DFT results

Crystal, Symmetry, Theory, Cell volume per atom [Å^3/atom]
Cd2Rb2OSeS, P-1, DFT-HSE06, 26.8
Al2Ir3Mo, P4/mmm, r2SCAN+SOC, 13.8